Simulation summary

Crystal, Space group, Method, Remark, Energy of mixing from CaCuAsF and PbCuAsF in the P4/nmm structure [meV/atom]
CaPb3Cu4As4F4, I4mm, r2SCAN+SOC, doubtful: it includes the strain energy of another functional's geometry, -3.919